[HSE06 hybrid DFT] BaSrYSbO6 (space group F-43m): calculated E_gap = 5.7 eV
[r2SCAN+rVV10] barium gold telluride Ba2Au2Te (space group R-3m): volumetric mass density = 7.83 g/cm^3, formation energy with respect to competing phases = 43 meV per atom, cohesive energy = 4.18 eV atom⁻¹, density of states at the Fermi level = 0.27 per eV per atom
[r2SCAN, averaged at 300 K] cesium silver oxide CsAgO2 (space group Cmcm): average hole effective mass = 2.89 m_0
[r2SCAN, of the electrons alone, at long wavelengths] CsUVO6 (space group P21/c): birefringence = 0.277, index of refraction = 1.946 [experiment: refractive index = 2.49 (at 589 nm, middle principal value, synthetic anhydrous analogue of margaritasite)]
[G₀W₀@r2SCAN] As8O11 (space group P-1): calculated G₀W₀ quasiparticle gap to which the spectrum is aligned = 4.52 eV, calculated fundamental band gap from G₀W₀ = 4.52 eV
[r2SCAN+rVV10] PbBrCl3 (space group P2_1/c) (remark: without LO-TO splitting): highest Γ-point phonon frequency = 311 cm⁻¹
[r2SCAN meta-GGA] Ba3CaBr8 (space group P-43m): enthalpy of formation = -2.5 eV atom⁻¹
[r2SCAN with independent particles and HSE06's gap] magnesium cadmium molybdenum oxide MgCd2MoO6 (space group R3): independent-particle electronic dielectric constant = 5.42, V_d = 11.7, variation of the optical absorption onset with polarisation = 0.09 eV, photovoltaic efficiency limit for an absorber thickness of 500 nm = 1.5 %, optical absorption coefficient α at 589 nm = 0.00 per μm
[r2SCAN+rVV10] barium titanium oxide BaTi3O6 (space group C2/m): calculated E_g (direct) = 0.21 eV
[GW (G₀W₀@r2SCAN)] HgGaBSe4 (space group I-4): calculated E_gap = 2.4 eV
[r2SCAN, from the optical spectrum] PdPtIn4 (space group P4/mmm): intraband plasma frequency = 7.88 eV
[r2SCAN meta-GGA] ordered Ba0.5Sr0.5TeS3 (space group R3): net spin moment = 0.0 Bohr magnetons per atom